{"compound": "corundum-type Ga2O3", "system": "C_O, charge state -1, 1 unpaired electron, free-carrier scattering neglected, defect concentration 1 × 10²⁰ cm⁻³", "method": "PBEsol (partly with r²SCAN force constants) + T-matrix and Boltzmann transport", "remark": "the same calculation in r2SCAN missed its lab check on dopants that give free carriers; the defect's scattering is probably a little low; leaves out scattering by the defect's spin or reorientation; the change in the bonds probably reaches beyond the atoms calculated", "average inverse phonon lifetime due to defects at 1.5 THz [ns⁻¹]": 0.60, "average inverse phonon lifetime due to defects at 2 THz [ns⁻¹]": 2.2, "average inverse phonon lifetime due to defects at 3 THz [ns⁻¹]": 46, "average inverse phonon lifetime due to defects at 4 THz [ns⁻¹]": 53, "average inverse phonon lifetime due to defects at 6 THz [ns⁻¹]": 30, "average inverse phonon lifetime due to defects at 8 THz [ns⁻¹]": 89}
{"compound": "rhombohedral ZnInGaO4", "space_group": "R3m", "system": "Zr_In, modeled as ordered, q = +1 defects at 1E20/cm³, no phonon scattering by electrons or holes", "method": "HSE06 (partly with r²SCAN force constants) + T-matrix and Boltzmann transport", "remark": "the same calculation in r2SCAN missed its lab check on dopants that give free carriers; the defect's scattering is probably a little low; the change in the bonds probably reaches beyond the atoms calculated; the real, disordered material conducts heat much less well", "average inverse phonon lifetime due to defects at 0.5 THz [ns⁻¹]": 0.0092, "average inverse phonon lifetime due to defects at 1 THz [ns⁻¹]": 0.17, "average inverse phonon lifetime due to defects at 2 THz [ns⁻¹]": 4.7}